Simulation summary

GGA-PBEsol run on AgCu2TiSe4 in I-42m finished: D(E) averaged from about 0.2 eV below to about 0.2 eV above E_F = 0.748 states/eV per atom
HSE run on HfSn2ZrS8 in C2/m finished: calculated min. direct gap = 1.238 eV
r²SCAN run on HgGeS in Pmn21 finished: directionally averaged hole effective mass (harmonic mean) = 0.621 m₀
r2SCAN+D3(BJ) run on MgAl2Se4 in R-3m finished: lattice parameter along the a axis = 3.865 Å, unit-cell edge length c = 38.58 Å, D_calc = 3.934 g/cm³, mean NN distance = 2.387 Å
DFT-LDA run on Rb2CaMgSb2 in P-4m2 finished: E_form = -0.74 eV atom⁻¹
DFT-LDA run on SiGa in I-4m2 finished: D(E) averaged from about 0.2 eV below to about 0.2 eV above E_F = 0.415 states/eV per atom
AM05 run on RuIr3Co4 in C2/m, spins parallel finished: V/N = 12.2 A^3/atom
PET-MAD-S 1.6 (machine-learned potential) run on AgRa2ReO6 in Fm-3m finished: longitudinal wave speed c_L in a polycrystal = 3.680 km s⁻¹, polycrystalline transverse sound velocity = 1.841 km s⁻¹, elastic Debye temperature θ_D = 244.8 K
r²SCAN run on Hf3GaN2 in Immm finished: calculated band gap E_g = 0.00 eV
r2SCAN+rVV10 run on TiTa2SnSe8 in P2/m finished: D(E) averaged from about 0.4 eV below to about 0.4 eV above E_F = 0.370 states/eV per atom
r²SCAN run on WIrCu in I4mm finished: D(E) averaged from about 0.2 eV below to about 0.2 eV above E_F = 0.600 states/eV per atom, average Fermi velocity = 2.947 10⁵ m/s
GGA-PBEsol run on hafnia in P3121 finished: electron band mass = 0.62 m₀